Calculated properties

LDA predicts that Mg-doped zincblende Al0.67Sc0.33N (6.25% cation substitution) with charge-compensating vacancies on 2.08% of the N sites (stress-free, one quasi-random Al29Sc16Mg3N47 cell) (remark: not checked against measurements) has a lattice parameter a of 4.527 Å.
HSE06 + one-dimensional multiphonon theory gives Ga_P in InP (net spin 2 μB at charge 0 and 1 μB at charge -1) (remark: the spin is unsure; the carrier changes its orbital on the way; from an extrapolated curve; other routes probably dominate; such values missed their lab check badly, and real capture can be far faster) a hole capture cross-section σ_p at room temperature via direct multiphonon emission, defect charge q = -1 before capture of 2.1e-18 cm², a hole capture cross-section σ_p at 150 K via direct multiphonon emission, defect charge q = -1 before capture of 2.4e-20 cm², a hole capture cross-section σ_p at 450 K via direct multiphonon emission, defect charge q = -1 before capture of 3e-17 cm², a C_p (300 K, direct multiphonon capture, defect charge q = -1 before capture) of 3e-11 cm³/s and an E_a of the hole-capture cross-section σ_p(T) around 300 K (initial charge state q = -1) of 0.18 eV.
RPBE ΔSCF on r2SCAN+rVV10 geometries gives a surface Ru atom (bonded to 2 H and 9 Ru, and to F of the adsorbate; level with the adsorbate-free surface's top heavy atom) beside reacted ClF3 (split into ClF2 (on Ru) and F (on Ru)) on Ru(0001) with 1 ML of H in fcc sites (coverage 0.99 per nm²) (remark: its lab check passed, but had no case like this; other products may be lower) a Ru 3d5/2 BE (vs. E_F, one-point calibration to experiment) of 280.06 eV and a ΔBE(Ru 3d5/2) vs. the substrate peak of 0.06 eV.
rev-vdW-DF2 gives the band of the N-C stretch of CH2 bonded to C and N (mixed with the N-C stretch of CH3 bonded to N; skeletal bend at Hf bonded to five N; 2 modes per cell) at the reacting site after the step N-H* + Hf(NEtMe)4 → N-Hf(NEtMe)3* + HNEtMe on α-cristobalite SiO2(101) at a coverage of 4.9 NH2 nm⁻² (1.6 nm² cell) (remark: not checked against measurements; one of several forms of this termination; the product may have lower forms) an absolute IR intensity A per cell (E-field perpendicular to the surface) of 34 km/mol.
r2SCAN+rVV10 predicts that the reaction Mo(MeCp)(CO)2(NO) → Mo(MeCp)(CO)2* + NO* (Mo(MeCp)(CO)2(NO) = dicarbonyl(methylcyclopentadienyl)(nitrosyl)molybdenum) on bare Cu(111) (0.88 nm² cell) (remark: a structure isn't fully relaxed) has a Mo–N separation at the saddle point for the bond that breaks of 2.57 Å and a lower bound on the imaginary frequency along the reaction coordinate at the transition state of 164 cm⁻¹.
PBEsol ΔSCF on r2SCAN+rVV10 geometries predicts that a surface Mo atom (bonded to O and 10 Mo, and to F of the adsorbate; 1.1 Å below the adsorbate-free surface's top heavy atom; one of 4 alike) beside reacted MoF6 (split into F4Mo (on Mo and O) and 2 × F (on Mo)) on O-covered Mo(110) (0.50 ML, threefold sites, 2×1) (coverage 0.89 per nm²) (remark: its lab check passed, but had no case like this; other products may be lower) has a Mo 3d5/2 BE (vs. E_F, one-point calibration to experiment) of 228.05 eV and a ΔBE(Mo 3d5/2) vs. the substrate peak of 0.16 eV.
PBE0-D3(BJ)//ωB97X-D3(BJ) predicts that the gas-phase dissociative electron attachment e⁻ + OsOCl4 → OsOCl3 + Cl⁻ (remark: not checked against measurements) has a thermodynamic threshold energy at 0 K of -1.18 eV.
HISS predicts that the O2 interstitial in amorphous Ga-Zn oxide with a cation ratio of Ga:Zn = 2:1 (at a site beside a void where it rests at charge 0 as a triplet O2 molecule, with O bonded to no metal, and O bonded to no metal, Fermi level at the conduction band minimum, against O2 gas) (remark: a learned potential made the glass; not checked against measurements, and a related check on crystals missed; without dispersion; one site in one model) has a defect formation energy E^f[X^q] for q = 0 of 0.35 eV, a defect formation energy E^f[X^q] for q = -1 of -0.69 eV and a defect formation energy E^f[X^q] for q = -2 of -1.79 eV.
LDA predicts that monoclinic (P21/c) HfO2 with Ca on 3.12% of the cation sites and compensating vacancies on 1.56% of the O sites (clamped to the polar phase's (111) plane at +1% biaxial strain, in its own lowest orientation, one quasi-random Hf31CaO63 cell) (remark: not checked against measurements) has a pseudocubic lattice parameter, shortest axis of 4.874 Å, a second-longest pseudocubic lattice parameter of 5.026 Å and a maximum pseudocubic lattice parameter of 5.245 Å.
r2SCAN on r2SCAN+rVV10 geometries gives a free-standing (001) film of 6 cation layers cut from tetragonal (P42/nmc) ZrO2 (indexed on a 3.6 × 3.6 × 5.2 Å cell, with 1 NH3 taken up on each face per 26 Å² cell) (remark: not checked against measurements; the film left that phase as it relaxed, and what it became depends on the search) a slab energy in excess of the bulk crystal and free NH3 at 0 K, divided by the total area of both surfaces of 0.762 J/m², an E_form from bulk monoclinic P21/c and free molecular NH3 at 0 K of 284.7 meV per cation and a reaction energy per NH3 taken up by the bare film (negative if exothermic) of -1.004 eV.
HISS predicts that S_O in m-HfO2 (on the O site with 3 Hf neighbours at a mean 2.08 Å, net spin 1 μB at charge +3 and 0 μB at charge +2) (remark: it has rearranged away from the named sites; one charge is never the lowest (negative U); the host also self-traps holes; such barriers missed their lab check, and real ones can be far lower) has a hole capture barrier E_b (classical, CCD, initial charge state q = +2) of 0.00 eV and a Marcus barrier for valence-band hole capture by the +2 charge state of 0.01 eV.
optB88-vdW//rev-vdW-DF2 gives the reaction SiBr3I* → SiBr2I* + Br* on Si-terminated TaSi2(10-12) (remark: not checked against measurements) a reaction energy with each species adsorbed separately of -1.45 eV.
B2GP-PLYP-D3(BJ)//ωB97X-D3(BJ) predicts that gaseous V(OiPr) (name: isopropoxovanadium) (remark: the triplet is spin-contaminated, so the true gap may differ much) has an E_el(S = 1) − E_el(S = 2) of 0.38 eV.
HSE06 gives interstitial O in amorphous In-Ga-Zn oxide (In:Ga:Zn = 2:1:3) (at a site where it rests at charge 0 as a peroxide ion, with O bonded to In at 2.09 Å, In at 2.19 Å, and O bonded to In at 2.20 Å, Zn at 2.24 Å) (remark: a learned potential made the glass; not checked against measurements, and a related check on crystals missed; a single hole may be bound too weakly; one site in one model) an acceptor level (0/-1) below E_c of 0.76 eV, a double acceptor level (-1/-2) below E_c of 1.08 eV, an acceptor level (0/-1) above E_v of 1.50 eV and a double acceptor level (-1/-2) above E_v of 1.18 eV.
B2GP-PLYP-D3(BJ)//ωB97X-D3(BJ) predicts that the gas-phase dissociative electron attachment e⁻ + ZnCl(hmds) → ZnCl⁻ + hmds (hmds: bis(trimethylsilyl)amido) (remark: not checked against measurements) has a thermodynamic threshold energy at 0 K of 1.95 eV.
HSE06 + transition-state theory with a kT/h prefactor gives a single O vacancy in the near-interface region of an amorphous Al2O3/(-201)-oriented β-Ga2O3 structure (1.1 Å into the β-Ga2O3 from interface 1, total charge 0, reaction: the O vacancy + H2 → 2 H on its cations) (remark: one path at one site in one model; not checked against measurements) a log10 of the forward rate constant (s⁻¹) from the ZPE-corrected barrier at 125 °C of 10.8, a log10 of the forward rate constant (s⁻¹) from the ZPE-corrected barrier at 400 °C of 11.9, a base-10 logarithm of the reverse rate constant (s⁻¹) including zero-point energy at 125 °C of -3.2 and a base-10 logarithm of the reverse rate constant (s⁻¹) including zero-point energy at 400 °C of 3.6.